Computed values

Sr3B2N4 (space group Immm) | r2SCAN shifted to the HSE06 gap | calculated onset above band gap: 0.59 eV | onset of direct absorption at 10 per μm: 4.23 eV | direct absorption at 589 nm: 0.00 per μm | efficiency of an ideal solar cell 0.5 μm thick by direct absorption: 2.8 %
Cr(SH)S (space group Pnma) | r2SCAN shifted to the HSE06 gap | calculated onset above band gap: 0.09 eV | onset of direct absorption at 10 per μm: 2.44 eV | direct absorption at 589 nm: 2.8 per μm | efficiency of an ideal solar cell 0.5 μm thick by direct absorption: 23.4 %